| crystal | system | theory | remark | result |
|---|---|---|---|---|
| added argon atom in amorphous Ti35Al15N50 | in one cell, at the highest saddle of the easiest endless path, with nearby atoms Ti 2.41, Ti 2.49, Ti 2.60, N 2.64, N 2.66, Ti 2.66, N 2.72, N 2.76, Ti 2.84 Å away, without zero-point energy | RPBE on rescaled r²SCAN geometries | not checked against measurements; an unconverged hop may be higher; for H in metallic glasses such barriers are mostly above the measured ones; a learned potential made the glass | apparent activation energy of Ar permeation per atom, gas-phase reference 7.46 eV |
| added boron atom in amorphous TiSi | in one cell, at the highest saddle of the easiest endless path, with nearby atoms Si 1.93, Si 2.01, Ti 2.27, Ti 2.38, Ti 2.42, Ti 2.58, Ti 2.85 Å away, without zero-point energy | PBEsol on rescaled r²SCAN geometries | not checked against measurements; for H in metallic glasses such barriers are mostly above the measured ones; a learned potential made the glass | permeation activation energy of boron per atom, relative to α-rhombohedral B 1.33 eV; activation energy for diffusion 2.13 eV |
| an extra H atom in amorphous Ta4N | in one cell, at the highest saddle of the easiest endless path, with nearby atoms Ta 1.83, Ta 1.92, Ta 1.95 Å away, without zero-point energy | RPBE on rescaled r²SCAN geometries | not checked against measurements; for H in metallic glasses such barriers are mostly above the measured ones; a learned potential made the glass | overall activation barrier per atom for permeation from H2 in the gas phase 0.27 eV; activation energy for diffusion 0.66 eV |
| added chlorine atom in amorphous W4N | in one cell, at the highest saddle of the easiest endless path, with nearby atoms W 2.29, W 2.33, W 2.37, N 2.58, W 2.58, W 2.83, W 2.90 Å away, without zero-point energy | RPBE on rescaled r²SCAN geometries | not checked against measurements; for H in metallic glasses such barriers are mostly above the measured ones; a learned potential made the glass | overall activation barrier per atom for permeation from Cl2 in the gas phase 3.58 eV; activation energy for diffusion 2.65 eV |
| an extra Ar atom in amorphous TiSi | in one cell, at the highest saddle of the easiest endless path, with nearby atoms Ti 2.31, Ti 2.33, Ti 2.38, Ti 2.52, Ti 2.92 Å away, without zero-point energy | PBEsol on rescaled r²SCAN geometries | not checked against measurements; for H in metallic glasses such barriers are mostly above the measured ones; a learned potential made the glass | apparent activation energy of Ar permeation per atom, gas-phase reference 7.40 eV |
| added chlorine atom in amorphous W2N | in one cell, at the highest saddle of the easiest endless path, with nearby atoms W 2.40, W 2.47, W 2.49, N 2.57, W 2.57, N 2.62, N 2.66, W 2.71, W 2.95 Å away, without zero-point energy | RPBE on rescaled r²SCAN geometries | not checked against measurements; the glass itself settled at a saddle, which makes this unsure; for H in metallic glasses such barriers are mostly above the measured ones; a learned potential made the glass | overall activation barrier per atom for permeation from Cl2 in the gas phase 4.04 eV |
| an extra H atom in amorphous Ta50Si20N30 | in one cell, at the highest saddle of the easiest endless path, with nearby atoms Si 1.88, Ta 1.91, Ta 2.35 Å away, without zero-point energy | r2SCAN | not checked against measurements; for H in metallic glasses such barriers are mostly above the measured ones; a learned potential made the glass | overall activation barrier per atom for permeation from H2 in the gas phase 0.86 eV; activation energy for diffusion 0.97 eV |
| added sulfur atom in amorphous TaN | in one cell, at the highest saddle of the easiest endless path, with nearby atoms N 1.65, Ta 2.42, Ta 2.59, Ta 2.60, Ta 2.67, Ta 2.86, Ta 3.05, Ta 3.07 Å away, without zero-point energy | RPBE on rescaled r²SCAN geometries | not checked against measurements; the glass itself settled at a saddle, which makes this unsure; for H in metallic glasses such barriers are mostly above the measured ones; a learned potential made the glass | activation energy for permeation per atom relative to triplet S2 gas 2.73 eV |
| added oxygen atom in amorphous TaB2 | mean over cells, without zero-point energy | PBEsol on rescaled r²SCAN geometries | not checked against measurements; a saddle's energy may be too low, if the glass itself settled; one hop may have a higher saddle; an unconverged hop may be higher; for H in metallic glasses such barriers are mostly above the measured ones; a learned potential made the glass | activation energy for permeation per atom relative to triplet O2 gas 0.58 eV |
| added argon atom in amorphous Ta2N | mean over cells, without zero-point energy | PBEsol on rescaled r²SCAN geometries | not checked against measurements; the chain of hops may not join up in DFT; leaves out a cell with no converged saddle; for H in metallic glasses such barriers are mostly above the measured ones; a learned potential made the glass | apparent activation energy of Ar permeation per atom, gas-phase reference 8.74 eV |
| added boron atom in amorphous WSi2 | in one cell, at the highest saddle of the easiest endless path, with nearby atoms Si 1.96, Si 2.03, W 2.16, W 2.28, W 2.50 Å away, without zero-point energy | RPBE on rescaled r²SCAN geometries | not checked against measurements; for H in metallic glasses such barriers are mostly above the measured ones; a learned potential made the glass | permeation activation energy of boron per atom, relative to α-rhombohedral B 1.66 eV |
| added sulfur atom in amorphous Ti42Si8N50 | in one cell, at the highest saddle of the easiest endless path, with nearby atoms N 2.07, Si 2.14, Ti 2.29, Ti 2.55 Å away, without zero-point energy | RPBE on rescaled r²SCAN geometries | not checked against measurements; a cell of the glass isn't fully settled; the settled glass's own saddles weren't calculated, which makes the barrier unsure; for H in metallic glasses such barriers are mostly above the measured ones; a learned potential made the glass | activation energy for permeation per atom relative to triplet S2 gas 0.75 eV |
| added chlorine atom in amorphous Ru80P20 | in one cell, at the highest saddle of the easiest endless path, with nearby atoms Ru 2.20, Ru 2.24, Ru 2.24, Ru 2.27, Ru 2.29, Ru 2.74 Å away, without zero-point energy | RPBE on rescaled r²SCAN geometries | not checked against measurements; for H in metallic glasses such barriers are mostly above the measured ones; a learned potential made the glass | overall activation barrier per atom for permeation from Cl2 in the gas phase 4.45 eV |
| added nitrogen atom in amorphous W36Si14N50 | in one cell, at the highest saddle of the easiest endless path, with nearby atoms W 1.86, W 1.99, W 2.10, W 2.23 Å away, without zero-point energy | RPBE on rescaled r²SCAN geometries | not checked against measurements; one hop may have a higher saddle; exchange with the host's own atoms wasn't searched, and may be easier; for H in metallic glasses such barriers are mostly above the measured ones; a learned potential made the glass | overall activation barrier per atom for permeation from N2 in the gas phase 1.76 eV; activation energy for diffusion 2.62 eV |
| added sulfur atom in amorphous WN | in one cell, at the highest saddle of the easiest endless path, with nearby atoms N 2.31, W 2.33, W 2.36, N 2.39, W 2.42, N 2.57, N 2.59, W 2.64, W 2.84 Å away, without zero-point energy | RPBE on rescaled r²SCAN geometries | not checked against measurements; an unconverged hop may be higher; for H in metallic glasses such barriers are mostly above the measured ones; a learned potential made the glass | activation energy for permeation per atom relative to triplet S2 gas 3.58 eV; activation energy for diffusion 4.43 eV |